Computed values

Cd3SSeTe (Imm2); MACE-MPA-0 (machine-learned potential) (remark: without LO-TO splitting); maximum zone-center phonon frequency (no LO-TO splitting) 229 cm-1
Ba3SnTe4 (Pmm2); SevenNet-0 (machine-learned potential) (remark: without LO-TO splitting); maximum zone-center phonon frequency (no LO-TO splitting) 113 cm-1
Fe4Co3Ni (I4/mmm); MACE-MPA-0 (machine-learned potential) (remark: without LO-TO splitting); maximum zone-center phonon frequency (no LO-TO splitting) 255 cm-1
BaLa5O8 (I-4); PBEsol (remark: without LO-TO splitting); maximum zone-center phonon frequency (no LO-TO splitting) 406 cm-1
MgB2SiN4 (I-42m); PBEsol (remark: without LO-TO splitting); maximum zone-center phonon frequency (no LO-TO splitting) 943 cm-1
C12H24MnN6O2S4 (P21/c), at 2 GPa; r2SCAN+D3(BJ) (remark: without LO-TO splitting); maximum zone-center phonon frequency (no LO-TO splitting) 3535 cm-1
MnCoGe (I4mm); PBEsol (remark: without LO-TO splitting); maximum zone-center phonon frequency (no LO-TO splitting) 269 cm-1
K4MgAsP (R3m); PET-OMat-S (machine-learned potential) (remark: without LO-TO splitting); maximum zone-center phonon frequency (no LO-TO splitting) 436 cm-1
Fe2CoPt3 (P2/m); PET-OMat-S (machine-learned potential) (remark: without LO-TO splitting); maximum zone-center phonon frequency (no LO-TO splitting) 235 cm-1
PtCu6 (R-3); PBEsol (remark: without LO-TO splitting); maximum zone-center phonon frequency (no LO-TO splitting) 234 cm-1
Co5AgCu (I4mm); PET-OMat-S (machine-learned potential) (remark: without LO-TO splitting); maximum zone-center phonon frequency (no LO-TO splitting) 258 cm-1
Be3PbS4 (P-43m); PET-OMat-S (machine-learned potential) (remark: without LO-TO splitting); maximum zone-center phonon frequency (no LO-TO splitting) 482 cm-1